When gas-phase negative ion formation via e⁻ + IrH2F → IrH2 + F⁻ is calculated with r²SCAN-D4//ωB97X-D3(BJ) (remark: not checked against measurements), the reaction threshold energy from thermochemistry at 0 K is 0.88 eV.
When an O vacancy with added Se near the interface of amorphous Al2O3 on amorphous InGaZnO4 (0.6 Å into the amorphous Al2O3 from interface 1) is calculated with HSE06 (remark: one site in one model; a metastable level; the passivant doesn't stay bonded at the defect; includes a wider rearrangement of the stack; its depth differs with its charge; this method missed its lab check), the Fermi level above the amorphous InGaZnO4 VBM at which charge states +4 and +3 have equal formation energy is 2.18 eV.
When an O atom (bonded to 1 In and 2 Ga; 3.40 Å from the defect) at interstitial H (charge +1; as a hydroxyl; nearest metals Zn at 2.5 Å, In at 2.6 Å, Ga at 2.6 Å, In at 3.3 Å and Ga at 3.4 Å) in amorphous indium gallium zinc oxide with an atomic ratio of In:Ga:Zn = 4:2:3 is calculated with r²SCAN (remark: not checked against measurements; a learned potential made the glass; includes a lasting rearrangement of the glass; without the cell's charged background, about 0.2 eV higher per unit of positive charge; with the core hole its sign may differ), the initial-state oxygen 1s core-electron binding energy minus its mean value in the film without defects is -0.23 eV and the O 1s binding energy shift in the initial-state approximation, relative to the same atom without the defect is -0.02 eV.
We ran ωB97X-D3(BJ) on the product adduct in the gas-phase ligand-exchange reaction of PtCl2(CO)2 with AlI3 to give PtClI(CO)2 and AlClI2 (total electron spin 0) and found that its distance between the Pt and Cl atoms whose bond is broken in the reaction is 5.30 Å, its MBO of the Pt–Cl bond that breaks in the reaction is 0.00, its distance between the Al and I atoms whose bond is broken in the reaction is 5.58 Å, its MBO of the Al–I bond that breaks in the reaction is 0.00, its platinum–iodine distance for the bond that the reaction forms is 2.56 Å and its MBO of the Pt–I bond that forms in the reaction is 0.86.
When gaseous SeOF4 (name: tetrafluorooxoselenium) is calculated with ωB97M-V//ωB97X-D3(BJ), the energy change of the cation on relaxation from the neutral geometry is -0.96 eV and the negative-ion energy change on relaxing from the neutral's geometry is -2.04 eV.
When gaseous NbMe (name: methylniobium) is calculated with ωB97M-V without VV10//ωB97X-D3(BJ) (remark: not checked against measurements), the orientationally averaged static electronic polarizability is 14.9 Å^3.
We ran RPA@PBEsol//r²SCAN+rVV10 on atomic N adsorbed on bare Ir(111) (coverage 0.98 per nm²) and found that its adsorption energy, negative when adsorption is favourable is -4.65 eV.
When substitutional Nb on the Mo site next to Te vacancy in freestanding 2H-MoTe2 monolayer is calculated with HSE06 (remark: a lower bound, as the guest's own compounds aren't counted; not checked against measurements), the neutral defect formation energy (Mo-rich, Nb from bcc Nb) is 1.36 eV and the neutral defect formation energy (Te-rich, Nb from bcc Nb) is 0.86 eV.
When a single gas-phase pair of neutral Zn and Ga atoms (lowest-lying state found, classical elastic scattering, repulsive part of the interaction, vs. relative kinetic energy) is calculated with scalar-relativistic MP2 (remark: not checked against measurements), the σ_MT(E = 100 eV) is 3.61 Å².
When perovskite CaTiO3 ((111) film at 0% biaxial strain, space group Pnma, pseudocubic axes a ≤ b ≤ c, single domain at 0 K and fixed strain) is calculated with LDA (remark: the same calculation in r2SCAN+rVV10 missed its lab check; functionals disagree on whether it's polar; r2SCAN+rVV10 overestimates undoped CaTiO3's permittivity), the large-signal ε_r (E ⊥ film plane, ±1 MV/cm) is 159, the P_ind normal to the film (E = 1 MV/cm) is 14.00 μC/cm² and the volumetric energy storage density (ESD) at 1 MV/cm applied across the film thickness is 6.24 J/cm³.
We ran r²SCAN on an O atom (neighbours Ga at 1.82 Å (which has 3 O), Zn at 1.96 Å (5 O), Zn at 2.04 Å (4 O); 3.03 Å from the defect) at an O vacancy (charge +1; the missing O was bonded to 1 Ga and 2 Zn; nearest metals Zn at 1.4 Å, Ga at 1.8 Å, Zn at 3.0 Å, Zn at 3.3 Å and Ga at 3.4 Å) in amorphous gallium zinc oxide with an atomic Ga:Zn ratio of 1:2 (remark: not checked against measurements; a learned potential made the glass; this form is never the stable one in HSE06) and found that its contact hyperfine parameter for O-17 is -35.5 MHz, its principal ¹⁷O hyperfine coupling constant of smallest magnitude is -23.9 MHz, its oxygen-17 principal hyperfine parameter A of intermediate magnitude is -24.5 MHz and its oxygen-17 principal hyperfine parameter A of largest magnitude is -58.1 MHz.
When the reaction Ru(EtCp)(dmpd) → C14H19Ru* + H* (by C-H scission, with the H going to the surface's N; Ru(EtCp)(dmpd) = (2,4-dimethylpentadienyl)(ethylcyclopentadienyl)ruthenium) on bare TiN(100) (1.16 nm² cell) is calculated with RPBE//r²SCAN+rVV10 (remark: r2SCAN+rVV10 missed its lab check on barriers; its electronic state is in doubt), the E_a from the adsorbed state is 1.11 eV.